First-principles data

When ScTi₂Ru₃ in P3̄m1, no. 164 is calculated with DFT-PBE (remark: doubtful: it includes the strain energy of another functional's geometry), the energy of mixing from ScRu and TiRu in the Pm-3m structure is -11.98 meV/atom.